Calculated properties

Task: estimate the hybrid DFT (HSE06) result for the Zn–Nb complex (Zn_Sn–Nb_Sn) in rutile SnO₂ (space group P4₂/mnm, no. 136) (charge +1, spin 1, about C1 symmetry, nucleus: Sn with 6 O at 2.01 to 2.17 Å, 2.17 Å from the atom with the most spin, mean of 2 alike) (remark: the isotropic part lacks core polarization).
Answer: principal ¹¹⁹Sn hyperfine value (smallest in size) 65.0 MHz, principal ¹¹⁹Sn hyperfine value (middle in size) 67.3 MHz and principal ¹¹⁹Sn hyperfine value (largest in size) 74.9 MHz

Task: estimate the r2SCAN+rVV10 result for MoCl₅ adsorbate on the clean (111) surface of platinum (molecularly adsorbed at 0.94 per nm²).
Answer: net Bader charge on the adsorbate -0.37 e, work function change on adsorption 0.26 eV and magnitude of the adsorbate's Hirshfeld spin moment 1.76 μB

Q: What does B3LYP-D4/C-PCM with no outer waters give for solution-phase [Ru(NH₃)₅(H₂O)₂]⁴⁺ in H2O (singlet capped-trigonal-prismatic complex)?
A: The O-H bond length of the most positive H is 0.974 Å, the zero-point energy is 674.5 kJ/mol and the coordination number of Ru is 7.

Task: estimate the LAK ΔSCF on r2SCAN geometries result for an O atom (neighbours Zn at 1.86 Å (which has 4 O), In at 2.08 Å (6 O), In at 2.14 Å (4 O); 2.7 Å from the defect) at an O vacancy (charge 0; the missing O was bonded to 2 In, 1 Ga and 1 Zn; nearest metals In at 1.4 Å, Ga at 1.7 Å, In at 2.5 Å, Zn at 2.6 Å and In at 3.5 Å) in amorphous In-Ga-Zn oxide (In:Ga:Zn = 10:1:1) (remark: not checked against measurements; a learned potential made the glass).
Answer: core-level O 1s binding-energy shift (relative to its element's mean in the defect-free film) -0.49 eV

Task: estimate the B3LYP-D4/C-PCM with no outer waters result for [Hf(C₆H₅O)(OH)₃(H₂O)₂] dissolved in water (distorted octahedral, singlet, ligand bound by 1 phenolic O; ligand, in any protonation state: phenolate).
Answer: bond length from Hf to the ligand's phenolic O 2.051 Å, shortest bond length from Hf to hydroxide 2.016 Å, longest bond length from Hf to hydroxide 2.029 Å, shortest bond length from Hf to water 2.343 Å and longest bond length from Hf to water 2.354 Å

Q: What does DFT (r2SCAN) give for a Ga atom (bonded to 4 O; 3.99 Å from the defect) at an O vacancy (charge 0; the missing O was bonded to 1 In, 1 Ga and 1 Zn; nearest metals Ga at 1.5 Å, In at 1.6 Å, Zn at 2.2 Å, Ga at 3.3 Å and Ga at 3.6 Å) in amorphous In-Ga-Zn oxide (In:Ga:Zn = 1:4:1) (remark: such values missed their lab check; a learned potential made the glass)?
A: The quadrupole coupling C_Q of ⁷¹Ga is -14.7 MHz and the field-gradient asymmetry η is 0.53.

Q: What does DFT (r2SCAN) give for SiC (space group F-43m, no. 216) (uniaxial deformation normal to the (111) planes, Poisson effect suppressed)?
A: The true tensile stress (at 16.5% tensile strain) is 47.2 GPa and the true tensile stress (at 18% tensile strain) is 45.4 GPa.

Task: estimate the transition-state theory with Eckart tunneling on PW6B95-D3(BJ)//ωB97X-D3(BJ) result for the vapor-phase conversion of SiH₂I₂ and SiCl₄ into SiHClI₂ and SiHCl₃ by exchange of ligands (remark: not checked against measurements).
Answer: log10 of the rate constant in cm³ molecule⁻¹ s⁻¹ (100 °C, high-pressure limit) -38.3, log10 of the rate constant in cm³ molecule⁻¹ s⁻¹ (200 °C, high-pressure limit) -33.5, log10 of the rate constant in cm³ molecule⁻¹ s⁻¹ (300 °C, high-pressure limit) -30.3 and log10 of the rate constant in cm³ molecule⁻¹ s⁻¹ (400 °C, high-pressure limit) -28.1

Task: estimate the optB88-vdW//rev-vdW-DF2 result for the reaction Ir(C2H4)2(acac)* → Ir(CH3C(O)CC(CH3)O)(C2H4)2* + H* on Ir(211) precovered with 4.4 Al per nm² (1.82 nm² cell, acac: acetylacetonate) (remark: the same calculation in rev-vdW-DF2 missed its lab check on clean surfaces' barriers; the barrier may be far too high, as the path may not begin at the reactant's lowest pose).
Answer: energy of the transition state relative to the gas-phase reactant -3.05 eV

Q: What does DFT-PBEsol give for La- and H-doped o-HfO₂ (Pca2₁), La on 6.25% of cation sites and H on 3.12% of anion sites (at zero stress, one Hf₃₀La₂O₆₂H₂ SQS realization, spatially uniform switching, roles of polar and spacer layers exchanged) (remark: not checked against measurements)?
A: The switching barrier is 90.4 meV per formula unit, the energy of the reversed state relative to the start, with the dopants left in place is 32.9 meV per formula unit and the spontaneous polarization (half the charge switched along c) is 50.4 μC/cm².

Task: estimate the DFT (r2SCAN) result for Ge at the Cu(111)/TaN(0001) coincidence interface with N-terminated WC-type TaN (area per solute 0.66 nm², supercell with 4:3 surface cells, rotation angle 30°, in-plane strains in TaN of -0.6% and -0.6%) (remark: this method missed its lab check; an idealized interface, with no sites tried inside the TaN; the fracture surfaces are metastable).
Answer: Rice-Wang change in the work of separation per solute atom (negative if embrittling) (solute on the TaN fracture surface) -1.15 eV and change in the work of separation per area (solute on the TaN fracture surface) -0.28 J/m²

Q: What does DFT (r2SCAN) give for Hf₀.₅Zr₀.₅O₂:Sr (Pca2₁, 3.12% cation-site substitution, 1.56% of O sites vacant for charge balance) ((111) film with ε_xx = ε_yy = +3% in the film plane, one Zr₁₆Hf₁₅SrO₆₃ SQS supercell, homogeneous reversal, former spacer layers carrying the polarization afterwards and former polar layers acting as spacers) (remark: the same calculation in r2SCAN+rVV10 missed its lab check; real films switch at far lower fields)?
A: The intrinsic coercive field from the path's steepest slope (forward) is 7.6 MV/cm and the intrinsic coercive field from the path's steepest slope (backward) is 7.5 MV/cm.

Q: What does DFT (r2SCAN) give for an O vacancy near the interface of amorphous Y2O3 on amorphous SiO2 (0.7 Å into the amorphous Y2O3 from interface 1, at a site bonded to 1 Si + 3 Y) (remark: one site in one model; shallow levels aren't counted; a nearby site is lower; a lower state of another sort isn't counted; a lower structure may be missing)?
A: The stable charge with the Fermi level at the VBM of amorphous Y2O3 is 2 e and the stable charge with the Fermi level at the CBM of amorphous Y2O3 is 0.00 e.

Q: What does RPBE on r2SCAN geometries give for phosphorus in place of an tungsten atom in amorphous Ru₄₆W₂₈N₂₆ (averaged over sites) (remark: not checked against measurements; a learned potential made the glass; some hops differ from the host atom's; only 1 site gave a value; sites were chosen for an easy hop of the host's atom)?
A: The binding energy to a neighbouring W vacancy (positive if they attract) is 1.03 eV and the activation energy of the vacancy hop relative to W's own (barrier difference less binding) is 0.17 eV.

Task: estimate the DFT-PBEsol result for the band of the bend of GeH bonded to three Ge (2 modes per cell) at the reacting site before the step I* + H* → HI(g) (at facing atoms of two dimer rows (Ge-I and Ge-H)) on otherwise unpassivated Ge(001)-2×1 surface (2.6 nm² per periodic cell) (remark: not checked against measurements).
Answer: infrared intensity (per cell, field normal to the surface) 0.1 km/mol

Task: estimate the ωB97M-V/SMD//B3LYP-D4 result for the second intermediate in the aqueous cleavage of the W-O bond of WO2(OH)-OWO2OH (a cluster model of WO3) by H2SO4 (3 further explicit waters, etchant at 1 mol/L, its parts already together, a path on which the metal first binds the new group; at this point: with the bond whole and a new group other than water on the metal).
Answer: W-O Wiberg bond order (bond to the leaving group) 0.80